DFT results

Formula; Symmetry; Case; Theory; Remark; Result
clean Si(001)-2×1; -; band of the symmetric C-H stretch of CH3 bonded to Si (one mode per cell) at the reacting site after the step SiH3CH3(g) → SiH2CH3* + H* (at neighbouring atoms of two dimers in one row (bare Si and bare Ge)), 2.4 nm² cell; rev-vdW-DF2; "not checked against measurements; the product may have lower forms"; IR intensity per cell with the field normal to the surface 0.0 km/mol
the reaction CH3CH2CH2CH2* → CH3CH2CH2CH* + H* on Si-terminated hexagonal MoSi2(10-11); -; -; harmonic transition-state theory on RPBE//rev-vdW-DF2; -; "log10 of the forward rate coefficient in s⁻¹ at 200 °C 3.4; log10 of the forward rate coefficient in s⁻¹ at 300 °C 5.0; log10 of the forward rate coefficient in s⁻¹ at 400 °C 6.2; log10 of the site-normalized backward rate constant in s⁻¹ at unit coverages, 300 °C 3.9"
lone rhodium adatom at a B step on Rh(111) whose edge has magnesium in every second site; -; -; RPBE; "the adatom is metastable, as it's lower once it enters or rearranges the surface; the added element's arrangement is assumed"; adsorption energy difference between the foot of the step and the terrace (step minus terrace, negative if the step is favored) -0.702 eV
amorphous HfO2 film surface with an areal OH density of 6.7/nm²; -; "reaction [C6H5N]H* + HfCp2Me2 → [C6H5N]Hf(C5H5)2Me* + CH4 (HfCp2Me2 = bis(cyclopentadienyl)dimethylhafnium) at a full inhibitor layer of aniline (bound by aniline + OH* → C6H6N* + H2O; 4.2 per nm²), less one molecule per cell,, surface cell area 1.19 nm², p = 10 Pa"; transition-state theory on optB88-vdW//r2SCAN+rVV10; "not checked against measurements; one patch of a glass that a learned potential made; with estimated vibrations"; "activation energy for reaction out of the adsorbed state from the Arrhenius equation at 250 °C 1.65 eV; decadic logarithm of the rate coefficient in s⁻¹ for reaction out of the adsorbed state at 250 °C -5.0; log10(k_rev/s⁻¹) at 250 °C 0.6; log10 of the reaction probability at 250 °C -14.6"
a single O adatom on bare tetragonal W2N(001), of the β-Mo2N type; -; -; rev-vdW-DF2; the surface is metastable, as it has a lower form; "d_min(adatom–W) at the saddle point of the lowest-energy hopping path 1.98 Å; saddle-point height over the outermost atom of the clean surface, lowest-energy hopping path 0.94 Å; net Bader charge at the saddle point of the lowest-energy hopping path -1.07 e; adatom spin moment magnitude (Hirshfeld) at the lowest-barrier hopping saddle point 0.00 μB"
first transition state in the aqueous cleavage of the Si-Cl bond of SiCl2(OH)-Cl by acid hydrolysis with H3O⁺; -; "3 further explicit waters, etchant at 1 mol/L, associative path; at this point: Si-O forms"; B3LYP-D4/C-PCM; -; "internuclear distance of the scissile Si–Cl bond to the leaving group 2.119 Å; magnitude of the unstable-mode frequency 155 cm^-1; d(Si–O) of the forming bond 2.268 Å; angle between the incoming and leaving groups at the reaction center 175 °"
α-cristobalite SiO2(101) with 4.9 single silanols per nm²; -; "etch step (*O)3GeF + H2O(g) → (*O)2GeF(OH) + *OH (H2O breaking the Ge-O back bond; Ge in place of the reacting Si atom), 1.63 nm² cell"; HSE06-D3(BJ)//r2SCAN+rVV10 with a ωB97M-V cluster correction; "r2SCAN+rVV10 missed its lab check on barriers; a higher saddle may lie on the way"; "reaction barrier measured from the adsorbed initial state 1.48 eV; saddle-point energy relative to the separated-reactant asymptote 0.81 eV; backward barrier 0.82 eV"
amorphous Si2N2O with 1.7 NH2, 3.4 OH and 3.4 NH per nm²; -; "HfCl4 adsorbed on a full inhibitor layer of (dimethylamino)trimethylsilane (bound by SiMe3(NMe2) + H* → SiC3H9* + C2H7N; 2.5 per nm²), less one molecule per cell,, 1.18 nm² cell"; ωB97M-V//r2SCAN+rVV10; "not checked against measurements; one patch of a glass that a learned potential made; the slab has a lower form"; non-dissociative adsorption energy (negative if bound) -1.28 eV
an adatom of W on free-standing monolayer h-BN; -; -; DFT-HSE06; not checked against measurements; binding energy of the free neutral atom to the sheet (positive if bound) 0.03 eV
gas-phase dissociative ionization e⁻ + SiMe(NMe2)2 → Si(NMe2)2 + CH3⁺ + 2 e⁻; -; -; ωB97M-V//ωB97X-D3(BJ); not checked against measurements; minimum energy thermochemically required for the reaction at 0 K 11.38 eV
O-deficient site (V_O) with added S close to the a-Al2O3/a-InGaZnO4 interface; -; 0.4 Å deep in a-Al2O3, measured from interface 2; DFT-HSE06; "one site in one model; not checked against measurements"; energy released on binding a free S atom, with the defect in charge state 0 both before and after 3.97 eV
bare NiSi (010) substrate (Pnma axes, b < a, c); -; "surface Ni atom (bonded to 4 Si, and to Cl and Hf of the adsorbate; 0.3 Å above the adsorbate-free surface's top heavy atom) beside intact adsorbed HfCl4, adsorbed at a surface density of 0.89 × 10¹⁴ per cm²"; r2SCAN on r2SCAN+rVV10 geometries; "the thin slab distorts; the surface is metastable, as it has a lower form"; "Bader effective charge of nickel in the ground state -0.33 e; Bader atomic charge q(Ni) in the core-hole final state, hole charge counted 0.04 e"
gaseous Ga(allyl)3; -; name: tris(allyl)gallium; ωB97M-V//ωB97X-D3(BJ); -; energy change on structural relaxation of the cation after vertical ionization -0.76 eV
the gas-phase dissociative electron attachment e⁻ + MoCp(NO) → MoCp + NO⁻; -; -; r2SCAN-D4//ωB97X-D3(BJ); "not checked against measurements; a ground state's spin is unsure"; minimum energy thermochemically required for the reaction at 0 K 3.47 eV
SiCl4/β-Si3N4(0001) with 6.0 nm⁻² Si–H and 6.0 nm⁻² NH; -; not dissociated, surface concentration 0.67E14 cm-2; RPA+rSE@PBEsol//r2SCAN+rVV10; not checked against measurements; E_slab+ads − E_slab − E_ads,free -0.37 eV
clean Mo(110); -; ordered monolayer of the carboxylic acid C13H26O2 (R-COOH → RCOO* + ½ H2, R = dodecyl), 1-molecule cell, 3.58 molecules/nm²; rev-vdW-DF2; "this kind of calculation missed its lab check; such tilts were far too large; a carboxylate has bent over, and binds through its carbon too"; θ_tilt of the chains (vs surface normal) 51 °
amorphous InGaZnO4; -; "Ga atom (bonded to 5 O; 3.83 Å from the defect) at an O vacancy (charge +2; the missing O was bonded to 1 Ga and 2 Zn; nearest metals Zn at 2.6 Å, Zn at 2.8 Å, Zn at 2.9 Å, Ga at 2.9 Å and Ga at 3.5 Å)"; DFT-r2SCAN; "not checked against measurements; a learned potential made the glass; without the cell's charged background, about 0.2 eV higher per unit of positive charge; with the core hole its sign may differ"; "initial-state Ga 1s core-level binding energy shift relative to the Ga average in the defect-free film 0.28 eV; initial-state ΔBE(Ga 1s) vs. the same atom without the defect 0.15 eV"
rock-salt MgO; -; interstitial Fe atom (Fe_{i}), net charge: +2, unpaired electrons: 4, free-carrier scattering omitted; HSE06 (partly with r2SCAN force constants) + T-matrix and Boltzmann transport; "the same calculation in r2SCAN missed its lab check on dopants that give free carriers; the defect's scattering is probably a little low; leaves out scattering by the defect's spin or reorientation"; "threshold defect concentration (10% decrease in lattice thermal conductivity κ_lat, 300 K) 1.2e+19 cm^-3; threshold defect concentration (50% decrease in lattice thermal conductivity κ_lat, 300 K) 1.4e+20 cm^-3"
reaction Zr(N(CH3)2)2* → Zr(CH3NCH2)(N(CH3)2)* + H* on Si-terminated ZrSi2(021) (axes c < a < b); -; -; optB88-vdW//rev-vdW-DF2; this method puts whole depositions too far uphill; surface reaction energy ΔE, each adsorbate in its own cell -0.18 eV
ScAl; Pm-3m; off-stoichiometric, +0.2 at.% Sc; PBEsol + transition-state theory with r2SCAN vibrations; "the same calculation in r2SCAN missed its lab check on diffusion in compounds; a lower path may exist"; "local Arrhenius slope −k_B ∂ln D/∂(1/T) at 300 °C for net-transport, non-tracer D of whole formula units 2.72 eV; base-10 logarithm of the diffusion coefficient for net transport of the compound as whole formula units, non-tracer, in cm²/s, at 100 °C -36.8; base-10 logarithm of the diffusion coefficient for net transport of the compound as whole formula units, non-tracer, in cm²/s, at 300 °C -24.3; base-10 logarithm of the diffusion coefficient for net transport of the compound as whole formula units, non-tracer, in cm²/s, at 400 °C -20.8"
dissociation of adsorbed cyclo[CH2CH2CHCHCH] into adsorbed CpH and H on the Co/Si-terminated CoSi2(110) surface; -; -; harmonic transition-state theory on r2SCAN+rVV10//rev-vdW-DF2; "the same calculation in rev-vdW-DF2 missed its lab check on barriers; the barrier may be too low, as DFT didn't follow the whole path"; "log10 of the forward rate coefficient in s⁻¹ at 200 °C 9.7; log10 of the forward rate coefficient in s⁻¹ at 300 °C 10.1; log10 of the forward rate coefficient in s⁻¹ at 400 °C 10.5; log10 of the site-normalized backward rate constant in s⁻¹ at unit coverages, 300 °C 7.6"
the gas-phase dissociation CHFClI → CHClI + F; -; -; CCSD(T)//ωB97X-D3(BJ); not checked against measurements; bond dissociation energy at 0 K 4.51 eV
BPSG with an atomic ratio B:P:Si = 3:2:14 (modeled as Si28B6P4O75); -; one H2O molecule, lowest-energy site in one cell, centered 1.93 Å from the nearest atom of the pristine glass, shortest contact H–O 1.36 Å; r2SCAN on r2SCAN+rVV10 geometries; "not checked against measurements; the glass is a bond-switching model"; dissolution energy (referenced to the free gas, negative if favorable) -0.47 eV
Ca2Au2Pb; P4/mbm; r2SCAN-optimized geometry; DFT-PBEsol; -; Fermi velocity averaged over the Fermi surface 8.55 ×10⁵ m/s